According to ωB97M-V//ωB97X-D3(BJ), gaseous ScCp2⁻ (anion of: bis(cyclopentadienyl)scandium) (remark: a ground state's spin is unsure; more diffuse functions might bind the anion more; the ion is at best metastable) has a spin multiplicity of the lowest electronic state of 3.
At the ωB97M-V//ωB97X-D3(BJ) level, gaseous IrI2⁻ (anion of: iridium diiodide) shows a spin multiplicity of the lowest electronic state of 3.
At the ωB97M-V//ωB97X-D3(BJ) level, gaseous Mo(NtBu)(NMe2)⁺ (cation of: (tert-butylimido)(dimethylamido)molybdenum) (remark: a ground state's spin is unsure) shows a spin multiplicity of the lowest electronic state of 3.
At the ωB97M-V//PBE0-D3(BJ) level, gaseous Ru(iPrCp)2 shows a ground-state spin multiplicity, M = 2S + 1 of 1.
At the ωB97M-V//ωB97X-D3(BJ) level, gaseous Au(C2H4)⁻ (in loosely held pieces, anion of: (ethylene)gold) shows a spin multiplicity of the lowest electronic state of 1.
According to ωB97M-V//PBE0-D3(BJ), gaseous ReF2 has a ground-state spin multiplicity, M = 2S + 1 of 6.
At the ωB97M-V//ωB97X-D3(BJ) level, gaseous Ru(CO)(CNMe)⁺ (cation of: carbonyl(methyl isocyanide)ruthenium) shows a spin multiplicity of the lowest electronic state of 2.
According to ωB97M-V//ωB97X-D3(BJ), gaseous HfBr(NMe2) (name: bromo(dimethylamido)hafnium) (remark: the spin-orbit correction may lower a closed shell slightly too much) has a spin multiplicity of the lowest electronic state of 1.